Computed values

compound, space group, system, measured, theory, remark, surface energy [J/m²]
Ni2GeNb, Pmmn, "(100) facet, thickness t = 6.0 Å", -, DFT-PBEsol, doubtful: it includes the strain energy of another functional's geometry, 2.36
SnMoSi, P3212, "(0001) facet, thickness t = 11.7 Å", -, MACE-MPA-0 (machine-learned potential), -, 0.80
low-temperature Sn2Ni3, -, "(001) facet, thickness t = 8.2 Å", -, PET-OMat-S (machine-learned potential), -, 1.16
Ta2Be, I4/mcm, "(101) facet, thickness t = 7.5 Å", -, PET-OMAD-S (machine-learned potential), -, 3.00
ordered PbS0.8Se0.2, R-3m, "(11-20) facet, thickness t = 8.4 Å", -, DFT-PBE, doubtful: it includes the strain energy of another functional's geometry, 0.26
MnS, Fm-3m, "(110) facet, thickness t = 10.1 Å", -, PET-OMat-S (machine-learned potential), -, 0.75
IrTiO4, P21/c, "(010) facet, thickness t = 9.7 Å", -, DFT-PBE, -, 1.26
YGe3, Cmcm, "(001) surface, 9.7 Å film", -, DFT-PBEsol, -, 1.14
Si2N2O, Cmc21, "(010) surface, 5.5 Å film", -, DFT-PBE, -, 1.97
Zr2HfN3, I4/mmm, "(110) facet, thickness t = 9.2 Å", -, PET-OMAD-S (machine-learned potential), -, 1.42
CuScP2, P4/nmm, "(100) facet, thickness t = 7.2 Å", -, DFT-PBE, -, 1.30
AlSb, -, "(110) facet, thickness t = 10.9 Å", -, PET-OMAD-S (machine-learned potential), -, 0.61
CuTa, R-3m, "(10-10) facet, thickness t = 5.6 Å", -, DFT-PBEsol, -, 2.12
ordered Mg0.5Zn0.5O, P3m1, "(11-20) facet, thickness t = 4.9 Å", -, DFT-PBE, doubtful: it includes the strain energy of another functional's geometry, 1.33
Na6SbBi, P-6m2, "(11-20) facet, thickness t = 13.4 Å", -, vdW-DF-cx, doubtful: it includes the strain energy of another functional's geometry, 0.44
hexagonal GeO2, -, "(0001) facet, thickness t = 9.6 Å", -, PW91, -, 0.69
cubic NbC, -, "(001) facet, thickness t = 4.5 Å", NbC (Fm-3m): mean surface energy = 2.35 J/m², DFT-r2SCAN, doubtful: it includes the strain energy of another functional's geometry, 1.55
AlGa3P2As2, Cm, "(010) facet, thickness t = 5.9 Å", -, DFT-PBE, doubtful: it includes the strain energy of another functional's geometry, 0.72
Cu2Co, C2/m, "(100) facet, thickness t = 18.4 Å", -, DFT-PBEsol, -, 2.25
GaAlNAs, R3m, "(11-20) surface, 3.5 Å film", -, PET-OMAD-S (machine-learned potential), -, 0.28
CuCoSi2, Pmn21, "(010) facet, thickness t = 15.5 Å", -, DFT-PBEsol, -, 2.01
TaTiSi4, F222, "(110) facet, thickness t = 6.2 Å", -, PET-OMat-S (machine-learned potential), -, 2.32
Au, -, "(111) facet, thickness t = 21.6 Å", Au (Fm-3m): mean surface energy = 1.39 J/m² (at melting point), DFT-PBE, -, 0.72
Al2InP2As, P3m1, "(11-20) facet, thickness t = 6.0 Å", -, DFT (LDA), doubtful: it includes the strain energy of another functional's geometry, 0.96
Nb, -, "(001) facet, thickness t = 4.9 Å", "Nb (Im-3m): mean surface energy = 2.1 J/m² (high temperature, near melting point)", DFT-PBEsol, -, 2.49
ordered NbAs0.5P0.5, Pc, "(010) facet, thickness t = 9.6 Å", -, DFT-PBEsol, -, 2.20
CoAlO3, R-3, "(11-20) surface, 4.8 Å film", -, PET-MAD-S 1.6 (machine-learned potential), -, 2.24
marcasite-type OsP2, -, "(010) facet, thickness t = 8.8 Å", -, WC, doubtful: it includes the strain energy of another functional's geometry, 2.14
AlGaInN3, P3m1, "(11-20) facet, thickness t = 9.9 Å", -, DFT-PBE, -, 1.36
Cr2C, P-3m1, "(10-10) surface, 7.3 Å film", -, SevenNet-l3i5 (machine-learned potential), -, 3.00
beta-Si3N4, P63/m, "(0001) facet, thickness t = 5.9 Å", Si3N4 (phase not stated): mean surface energy = 1.8 J/m² (clean powder), DFT (LDA), doubtful: it includes the strain energy of another functional's geometry, 2.96
corundum-type Ti2O3, -, "(0001) facet, thickness t = 9.3 Å", -, DFT (LDA), doubtful: it includes the strain energy of another functional's geometry, 2.07